Y-doped InAs (F-43m, 5.6×10²⁰ cm⁻³, 3.12% of In sites substituted), periodic array of neutral dopants, at the undoped r2SCAN+rVV10 lattice, no spin-orbit coupling by HSE06 on r2SCAN geometries (remark: not checked against measurements) => shift of the valence band maximum on doping, referenced to the host atomic cores -0.067 eV, spectral weight retained by the valence band edge 97 %, Y share of the VB edge 2.2 %, conduction-band shift ΔEc relative to the undoped crystal, aligned at the host cores 0.086 eV, remaining spectral weight at the bottom of the conduction band 94 %, atom-projected weight of Y at the conduction band edge EC 0.4 %